First-principles data

Compound  Case  Theory  Remark  Piezoelectric coupling coefficient kt^2 [%]
w-AlN with 25% of the cation sites occupied by Mg and 25% by Hf (dopants filling adjacent c-planes in sequence)  Al₂₄Mg₁₂Hf₁₂N₄₈ supercell, cell shape and volume relaxed to zero stress  r2SCAN  the same calculation in r2SCAN+rVV10 missed its lab check  8.3